First-principles data

Crystal; Space group; Theory; Remark; ΔH_f [eV per atom]
Ba3BPO3; No. 194; DFT (LDA); -; -2.60
ScSbSe; No. 129; DFT (LDA); -; -1.19
intermetallic Ta2TiAl9; No. 69; MACE-MPA-0 (machine-learned potential); -; -0.36
titanium niobium nitride TiNb2N3; No. 186; WC; doubtful: it includes the strain energy of another functional's geometry; -1.09
GaAl2N2As; No. 4; N12; -; -0.59
gallium aluminum antimonide Ga3Al4Sb7; No. 160; DFT-r2SCAN; -; -0.25
Mg2Si2Bi3Sb; C2; SevenNet-l3i5 (machine-learned potential); -; 0.13
PbSe2O6; No. 14; PBEsol+D3(BJ); -; -0.88
RbMgAsBrCl5; No. 1; DFT-r2SCAN; -; -1.53
intermetallic MoGa3; No. 221; DFT-HSE06; -; 0.09
SiSe2O6; No. 14; r2SCAN+D3(BJ); -; -1.49
lead zinc sulfide PbZn3S4; No. 121; PET-MAD-S 1.6 (machine-learned potential); -; -0.80
Ti4MoV3C4; R3m; DFT-r2SCAN; -; -0.57
rubidium thallium gallium selenide Rb2TlGaSe6; No. 8; optB88-vdW; doubtful: it includes the strain energy of another functional's geometry; -0.52
intermetallic NiCu3; No. 47; DFT (LDA); -; 0.02
lanthanum aluminum gallium oxide La2AlGaO6; No. 148; DFT (LDA); doubtful: it includes the strain energy of another functional's geometry; -3.31